Simulation summary

Task: estimate the LAK with a full core hole on r2SCAN geometries result for an O atom (neighbours Ga at 1.86 Å (which has 4 O), Ga at 2.04 Å (5 O), Zn at 2.14 Å (5 O), In at 2.41 Å (6 O); 2.33 Å from the defect) at an O vacancy (charge +2; the missing O was bonded to 2 Ga and 1 Zn; nearest metals Ga at 2.0 Å, Zn at 2.2 Å, Ga at 2.2 Å, Ga at 2.9 Å and Ga at 2.9 Å) in amorphous In-Ga-Zn oxide (In:Ga:Zn = 1:3:2) (remark: such values missed their lab check; a learned potential made the glass).
Answer: O K-edge XAS onset shift vs. the same atom in the defect-free structure 0.16 eV and O K-edge NEXAFS centroid shift referenced to the same atom without the defect -0.14 eV